DFT results

## In2AlGaO6 (space group Cm)
PBE0@PBE results
calculated bandgap: 4.55 eV

## HfSSe (space group P2/m), biaxially strained by +2.25% in the (100) plane, cell otherwise fixed
GW (G0W0 from LDA) results
calculated bandgap: 1.21 eV

## Co$_{2}$IrAg (space group Pmm2)
optB88-vdW results
average DOS within approximately ±0.2 eV of the Fermi level: 1.114 states/eV per atom
average band velocity magnitude at E$_{F}$: 2.411 10⁵ m/s
spin polarization around the Fermi energy: -39.27 %
highest spin magnetic moment among all atomic sites: 1.752 μB

## Ba2SrTi3O9 (space group Cmmm), -1.5% biaxial strain in the (001) plane
rigid-ion Morse (force field) results
strain energy E$_{s}$: 4.111 meV atom⁻¹
average of the two in-plane principal stresses (tension taken as positive): -3.564 GPa

## NbWTi2O8 (space group Cm), +1% biaxial strain in the (001) plane, other dimensions held
DFT (r2SCAN) results
average distance from each atom to its closest neighbor: 1.903 Å
minimum first-shell coordination distance d$_{min}$ of Ti: 1.740 Å
d$_{max}$ from Ti to its first coordination shell: 2.201 Å

## FePb2TaO6 (space group Fm-3m)
DFT-PBE results
remark: not the ground state; doubtful: the gap is so narrow that the bands may be inverted
electron effective mass: 0.90 m_0

## Li3CuB4C4 (space group P2/m, monoclinic), +1.5% uniaxial strain along [001]
DFT-PBEsol results
mean atomic volume: 7.8 A^3/atom

## Ga5P2As2Sb (space group I-4m2), on the lattice of In5P2As2Sb
DFT-PBEsol results
calculated bandgap: 0.00 eV

## GaAs (space group P6$_{3}$/mmc)
DFT-PBEsol results
minimum optical phonon frequency ω$_{min}$ at the Γ point (imaginary modes negative): 91.89 cm⁻¹

## SmCoCu4Sn (space group Pnma)
DFT-PBE results
lattice parameter along the a axis: 8.395 Å
unit-cell parameter b: 4.950 Å
unit-cell edge length c: 10.56 Å

## Ti$_{4}$In$_{2}$CO (space group P$\bar{3}$m1)
MACE-MPA-0 (machine-learned potential) results
minimum optical phonon frequency ω$_{min}$ at the Γ point (imaginary modes negative): 60.14 cm⁻¹

## Na$_{3}$LiCl$_{3}$I (space group R3m), (0001) biaxial strain, ε = +2%
DFT (LDA) results
strain energy E$_{s}$: 2.554 meV atom⁻¹
average of the two in-plane principal stresses (tension taken as positive): 0.907 GPa

## Mg$_{4}$Hf$_{2}$SnSiN$_{8}$ (space group P1)
mBJ results
calculated min. direct gap: 3.785 eV

## YCu$_{2}$GaO$_{4}$ (space group P$\bar{3}$m1), at the lattice parameters of ScCu$_{2}$GaO$_{4}$
HSEsol results
calculated bandgap: 2.65 eV

## Cu$_{2}$ZnSnS$_{4}$ (space group I$\bar{4}$2m), (001) biaxial strain, ε = -0.8%
DFT-PBE results
lattice strain perpendicular to the (001) planes: 0.975 %

## ZrTa$_{2}$C$_{3}$ (space group P$\bar{3}$m1), +2.4% strain along [0001], no Poisson relaxation
DFT-PBEsol results
remark: without LO-TO splitting
maximum zone-center phonon frequency (no LO-TO splitting): 640 cm⁻¹